Simulation summary

According to r²SCAN, CaAu3Ge (P4/nmm) has a principal EFG component V_zz at the Ca site of 0.95 ×10²¹ V/m², a η of the EFG at Ca of 0.00, a magnitude of e²qQ/h at the Ca site of 0.933 MHz, a highest NQR transition frequency for Ca of 0.200 MHz, a principal EFG component V_zz at the Ge site of 1.68 ×10²¹ V/m² and a η of the EFG at Ge of 0.00.

At the r2SCAN+U level, rhombohedral CoFe5(PO4)6 (#146) shows a density of states effective mass for electrons of 18 m₀, an electron effective density of states (Nc) at 300 K of 2e+21 cm^-3, an energy offset of the next same-spin conduction band of 0.00 eV, a spin splitting between the conduction band edges of 0.30 eV, a hole effective mass m_p* of 4.5 m₀ and a m_dh* of 4.9 m₀.

According to r2SCAN+rVV10, monoclinic AgZn2Te3 (#9) has a d_NN(Zn–Te) of 2.61 Å and a d_NN(Ag–Te) of 2.71 Å.

According to r²SCAN, rhombohedral SrPdInGa (#160) has a ΔE_f of -0.62 eV atom⁻¹.

According to r²SCAN, orthorhombic K3TaO4 (#42) has an E_coh with spin-orbit coupling of 5.10 eV atom⁻¹.

According to r²SCAN, Gd3Y13O24 (C2) has an E_VBM − E_VBM(opposite spin) of 0.05 eV and an onset of opposite-spin states above the bottom of the conduction band of 0.01 eV.

According to r2SCAN+rVV10, monoclinic C12H7N3OS (#9) has a bulk-to-shear modulus ratio of 2.06, a compressional wave velocity of 3.78 km s⁻¹, a transverse elastic wave velocity v_t of 2.05 km s⁻¹, a mean acoustic wave velocity of 2.29 km s⁻¹, a Debye temperature θ_D of 307 K and a κ_ph,min of 0.89 W/m·K.

At the r2SCAN shifted to the HSE06 gap + SOC level, orthorhombic RbYbI3 (#62) shows a static index of refraction (electronic only) of 1.87, an ε_∞ of 3.51, a real part of the complex refractive index at 589 nm of 1.94, a long-wavelength refractive-index anisotropy of 0.052, a Δn at 589 nm of 0.107 and an energy at which direct absorption first reaches 1 per micrometre of 2.61 eV.

At the r²SCAN level, trigonal Ba2TiVS6 (#164) shows a C11 of 86.4 GPa, a C12 of 37.5 GPa, a C13 of 19.5 GPa, a C33 of 128 GPa, a C44 of 0.7 GPa and a C14 of 1.4 GPa.

At the r²SCAN level, tetragonal Rb3GeF7 (#127) shows a conduction-band effective mass parallel to the ab plane of 0.60 m₀ and a conduction-band effective mass along c of 0.61 m₀.

At the r2SCAN+U+rVV10 level, triclinic TlCdFe2I8 (#1) shows a VBM-referenced center of mass of the occupied Fe 3d partial DOS of -4.69 eV, a per-atom electron population of the occupied I(5p) states of 5.4 and a VBM-referenced center of mass of the occupied I 5p partial DOS of -1.58 eV.

According to r²SCAN, orthorhombic MgNiSn2 (#63) has an unscreened intraband plasma energy of 5.04 eV, a smallest eigenvalue of the unscreened plasma frequency tensor of 4.62 eV, a lowest bulk plasmon energy of 14.19 eV, a plasmonic FOM (−Re ε/Im ε) at 633 nm of 0.27, a solar absorptance α_s (opaque) of 35 % and a visible transmittance T_vis at a film thickness of 10 nm of 19 %.